First-principles data

YNb6Sn6 (P6/mmm); r2SCAN meta-GGA; resistivity times mean free path along worst axis 66.0 ×10⁻¹⁶ Ω m²
EuSnP (P4/nmm, No. 129); r²SCAN+rVV10; resistivity times mean free path along worst axis 29.1 ×10⁻¹⁶ Ω m²; spin polarisation of current -29 %
La4PtSn (P21/m, No. 11); r2SCAN meta-GGA; resistivity times mean free path along worst axis 52.5 ×10⁻¹⁶ Ω m²
Co2Ni3Cu (P-3m1); r2SCAN meta-GGA; resistivity times mean free path along worst axis 9.69 ×10⁻¹⁶ Ω m²; spin polarisation of current 64 %
ScNiRh2 (P4/mmm, No. 123); r2SCAN meta-GGA; resistivity times mean free path along worst axis 8.17 ×10⁻¹⁶ Ω m²
Y6Rh5Ga (Immm, No. 71); r2SCAN meta-GGA; resistivity times mean free path along worst axis 18.6 ×10⁻¹⁶ Ω m²
PuRuAsH2 (Cmcm, No. 63); r2SCAN meta-GGA; resistivity times mean free path along worst axis 55.2 ×10⁻¹⁶ Ω m²; spin polarisation of current -45 %
La2Co3 (Immm, No. 71); r2SCAN meta-GGA; resistivity times mean free path along worst axis 33.5 ×10⁻¹⁶ Ω m²
Ca2NiIr4Ge3 (P-4m2, No. 115); r2SCAN meta-GGA; resistivity times mean free path along worst axis 30.3 ×10⁻¹⁶ Ω m²; spin polarisation of current -11 %
ScPS (Pnma, No. 62); r2SCAN meta-GGA; resistivity times mean free path along worst axis 589 ×10⁻¹⁶ Ω m²
Ca3Ga4Ge2 (C2/m, No. 12); r2SCAN meta-GGA; resistivity times mean free path along worst axis 48.3 ×10⁻¹⁶ Ω m²
La2Pd3Zn5 (Ibam, No. 72); r2SCAN meta-GGA; resistivity times mean free path along worst axis 24.7 ×10⁻¹⁶ Ω m²
Sr2CaGa2 (R-3m, No. 166); r2SCAN meta-GGA; resistivity times mean free path along worst axis 49.2 ×10⁻¹⁶ Ω m²
HfGa2 (Cmmm, No. 65); r2SCAN meta-GGA; resistivity times mean free path along worst axis 27.4 ×10⁻¹⁶ Ω m²
CaMgAu6 (Pmm2, No. 25); r2SCAN meta-GGA; resistivity times mean free path along worst axis 14.3 ×10⁻¹⁶ Ω m²
CaYAuIn (P4mm, No. 99); r2SCAN meta-GGA; resistivity times mean free path along worst axis 23.3 ×10⁻¹⁶ Ω m²
Ca2Pt2ZnSn3 (Cm, No. 8); r2SCAN meta-GGA; resistivity times mean free path along worst axis 32.8 ×10⁻¹⁶ Ω m²
TiFeCoZn (Pmmm, No. 47); r2SCAN meta-GGA; resistivity times mean free path along worst axis 39.3 ×10⁻¹⁶ Ω m²
ScZr2Zn9 (R-3m, No. 166); r2SCAN meta-GGA; resistivity times mean free path along worst axis 17.5 ×10⁻¹⁶ Ω m²; spin polarisation of current -8 %
CaCo2SiAs (I4mm, No. 107); r2SCAN meta-GGA; resistivity times mean free path along worst axis 18.5 ×10⁻¹⁶ Ω m²
La2InGa2 (C2/m, No. 12); r2SCAN meta-GGA; resistivity times mean free path along worst axis 80.0 ×10⁻¹⁶ Ω m²
La3Ag3Ga2 (Cmcm); r2SCAN meta-GGA; resistivity times mean free path along worst axis 26.2 ×10⁻¹⁶ Ω m²
La5Ni6In11 (Cmmm, No. 65); r2SCAN meta-GGA; resistivity times mean free path along worst axis 84.1 ×10⁻¹⁶ Ω m²
Ta4Nb5W (P4/mmm, No. 123); r2SCAN meta-GGA; resistivity times mean free path along worst axis 7.59 ×10⁻¹⁶ Ω m²